{"compound": "GaAl₅As₄Sb₂", "space_group": "P2", "system": "magnesium incorporated on the aluminum sublattice (Mg_{Al}) (site 1 of 3), 1 in 10", "method": "PBEsol", "substitution energy [eV]": 0.48}
{"compound": "LaNiCuGa intermetallic", "space_group": "R3m", "system": "platinum incorporated on the nickel sublattice (Pt_{Ni}), 1 in 8", "method": "HSE06", "substitution energy [eV]": -1.30}
{"compound": "L12 Fe3Ga", "space_group": "Pm-3m", "system": "Ni substituting for Ga, 1 in 8", "method": "r2SCAN", "substitution energy [eV]": 0.95}
{"compound": "Pt₅PdCu₆ intermetallic", "space_group": "P2/m", "system": "cobalt incorporated on the platinum sublattice (Co_{Pt}) (next to 8 Cu and 4 Pt), 1 in 10", "method": "PET-OMat-S (machine-learned potential)", "substitution energy [eV]": 0.67}